the aqueous cleavage of the B-O bond of B(OH)2-OSi(OH)3 (a cluster model of borosilicate glass) by H3PO4, 1 further explicit water, etchant at 1 mol/L, associative path by PBE0-D3(BJ)/SMD//B3LYP-D4 (remark: this method missed its lab check; the change with temperature is unreliable) => log10 of the Eyring rate constant per bond (s⁻¹) at 80 °C and 1 M etchant 4.7, log10 of the Eyring rate constant per bond (s⁻¹) at 160 °C and 1 M etchant 4.2
cleavage of the Si–Cl bond in the Si(SiH3)3–Cl cluster model of halogen-etched silicon by OH⁻ in aqueous solution, 3 further explicit waters, etchant at 1 mol/L, direct path with no adduct by r2SCAN-D4/SMD//B3LYP-D4 (remark: this method missed its lab check; the change with temperature is unreliable) => log10 of the Eyring rate constant per bond (s⁻¹) at 80 °C and 1 M etchant 6.6